Calculated properties

With HSE06 hybrid DFT, we obtain for a neutral vacancy on the Se sublattice (V(Se)) in a sheet of AgSeO3 (relative to the pure elements, supercell of 20 atoms) (remark: doubtful: it includes the strain energy of another functional's geometry) an E_form of 4.5 eV.

Calculations on a neutral In-on-Ni antisite (In(Ni)) in Ni4CuIn (space group F-43m) (relative to the pure elements, supercell of 24 atoms) with r2SCAN meta-GGA (remark: not the ground state; doubtful) yield an E_form of 1.0 eV.